First-principles data

| Formula | Case | Functional | Remark | Result |
|---|---|---|---|---|
| cleavage of the Ge–Sn bond by aqueous F⁻ in the Ge(OH)₃-SnH₃ cluster model of GeSn | 3 added explicit waters, c(etchant) = 1 mol/L, along the associative path | ωB97M-V/SMD//B3LYP-D4 | this method missed its lab check; the change with temperature is unreliable | free energy of activation ΔG_act (80 °C, max. rise from reactants or any prior minimum) 120.8 kJ/mol; log10 of the Eyring rate constant per bond (s⁻¹) at 80 °C and 1 M etchant -5.0 |
| gas-phase SiH₃(NSi₂H₆) fragmentation yielding SiH₃ and NSi₂H₆ | - | r2SCAN-D4//ωB97X-D3(BJ) | not checked against measurements | bond strength (BDE, 0 K) 4.29 eV |
| dipolar dissociation (DD) channel e⁻ + SnBr₄ → Br⁻ + [SnBr₃]⁺ + e⁻ (gas phase) | - | B2GP-PLYP-D3(BJ)//ωB97X-D3(BJ) | not checked against measurements | thermochemical threshold E_th(0 K) 7.92 eV |
| reaction Ru(Me-amd)2(CO)2* → Ru(CH3NC(CH3)NCH2)(Me-amd)(CO)2* + H* on Ru(0001) precovered with 10.1 H per nm² | 1.59 nm² cell, Me-amd: N,N'-dimethylacetamidinate | rev-vdW-DF2 | this method missed its lab check on clean surfaces' barriers; the search may have missed a lower arrangement of the layer; any barrier to entering the layer is left out | saddle-point energy with respect to the gaseous reactant -2.15 eV |
| SiH₂I₂(ads) → SiHI₂(ads) + H(ads) on hexagonal MoSi₂(101̄1) (Si termination) | - | r2SCAN+rVV10//rev-vdW-DF2 | the same calculation in rev-vdW-DF2 missed its lab check; the saddle is mainly another motion than the bond's breaking; further bonds break past the saddle | intrinsic activation energy of the surface step, from the adsorbed reactant 0.21 eV; saddle-point energy with respect to the gaseous reactant -0.42 eV |
| Cl-terminated Si(001)-(2×1) with one subsurface P atom directly below the reaction site | reaction H2(g) + Cl* → H* + HCl(g) (exchange with a surface group; the two bonds swap partners) at a surface Si atom, 2.36 nm² supercell | RPBE//r2SCAN+rVV10 | not checked against measurements | forward reaction barrier from the adsorbed state 2.33 eV; transition-state energy relative to the separated reactants 2.34 eV; reverse barrier from the adsorbed products 1.83 eV |
| gas-phase dissociation SnMe3(NC4H8)⁺ → SnMe2(NC4H8)⁺ + CH3 | ligand: pyrrolidino | ωB97M-V//ωB97X-D3(BJ) | not checked against measurements | ΔE_diss(0 K) 2.01 eV |
| La/Ta co-doped tetragonal Hf₀.₅Zr₀.₅O₂ (P42/nmc) with 6.25% La and 6.25% Ta on the cation sites | lattice-matched to the polar phase's (001) plane under 0% biaxial strain, own minimum-energy orientation, cation disorder from a single Hf₁₄Zr₁₄La₂Ta₂O₆₄ SQS | DFT-r2SCAN | the same calculation in r2SCAN+rVV10 missed its lab check; the tetragonal cell is distorted, and is tetragonal only on average; the atoms moved further after the cell was relaxed, which leaves some stress | average clamped static dielectric constant 49.2; static ε_zz at fixed strain, z along the film normal and the fourfold axis normal to z 64.4; lowest eigenvalue of the clamped static dielectric tensor 20.5; middle eigenvalue of the static dielectric tensor at fixed strain 58.8; highest principal static relative permittivity at constant strain 68.2 |
| HfO₂ film on the GaN(0001) substrate | O atom (bonded to 4 Hf at 2.16 to 2.28 Å; 1.6 Å into the amorphous HfO2 from the interface at the N face (000-1) of GaN) in a stack | r2SCAN ΔSCF on HSE06 geometries | atoms' shifts narrowly missed their lab check; one small model of the interface | ΔBE(O 1s) vs. the amorphous HfO₂ interior mean 0.46 eV |
| the aqueous conversion of [Sb(C4H4O6)(OH)(H2O)] (seesaw, singlet, ligand bound by 1 alcohol O and 1 carboxyl O, protonated at alcohol O and carboxyl O) to [Sb(C4H3O6)(H2O)] (seesaw, singlet, ligand bound by 2 alcohol O and 1 carboxyl O, protonated at carboxyl O) | balanced by liquid water; ligand, in any protonation state: L-tartrate | LC-ωPBE-D3(BJ)/SMD//B3LYP-D4 with no outer waters | not checked against measurements | standard Gibbs energy change (ΔG°, 25 °C) 7.4 kJ/mol |
| In-Ga-Zn oxide (amorphous, 1:1:4 metal atomic ratio) | Zn atom (bonded to 4 O at 1.86 to 2.08 Å), quenched sample no. 1, free of defects | r2SCAN with semicore states | such values missed their lab check; a learned potential made the glass | ⁶⁷Zn quadrupolar coupling constant C_Q -25.1 MHz |
| wurtzite zinc(II) oxide | oxygen-site nitrogen, charge -1, atom: O with 4 Zn at 1.95 to 2.02 Å, 3.2 Å from the defect | DFT-r2SCAN | - | ground-state Bader charge of O -1.28 e; Bader charge difference Δq of O (defective minus pristine crystal) -0.01 e |
| W(CO)₅ + CH₄ → WH(CH₃)(CO)₅ (gas phase, oxidative addition) | - | r2SCAN-D4//ωB97X-D3(BJ) | the same calculation in ωB97M-V missed its lab check on activation energies | activation enthalpy at 298 K relative to the separated reactants on the singlet surface 82.3 kJ/mol |
| a free-standing (111) film of 5 cation layers cut from monoclinic (P21/c) ZrO2 | at -1.5% biaxial strain, bare | r2SCAN+rVV10 | not checked against measurements | mean QTAIM charge of the cations in cation plane 1 from the surface (top and bottom averaged) 2.63 e; mean QTAIM charge of the cations in cation plane 2 from the surface (top and bottom averaged) 2.67 e; mean QTAIM charge of the cations in cation plane 3 from the surface (top and bottom averaged) 2.67 e |
| gas-phase reaction Rh(CH₂CHCH₂)(CO)₂ + HCOOH → Rh(HCOO)(CO)₂ + CH₃CHCH₂ | - | ωB97M-V//ωB97X-D3(BJ) | this method missed its lab check on transition metals' reaction enthalpies | molar reaction enthalpy Δ_rH at T = 298 K -4.8 kJ/mol; Gibbs free energy of reaction at 100 °C and 1 bar -6.4 kJ/mol; Gibbs free energy of reaction at 200 °C and 1 bar -7.0 kJ/mol; Gibbs free energy of reaction at 300 °C and 1 bar -7.5 kJ/mol; Gibbs free energy of reaction at 400 °C and 1 bar -8.1 kJ/mol |
| neutral complex [Al(OH)₃(H₂O)₂] in water | trigonal-bipyramidal geometry, singlet state | B3LYP-D4/C-PCM with no outer waters | - | largest harmonic vibrational wave number ν̃ 3852 cm⁻¹ |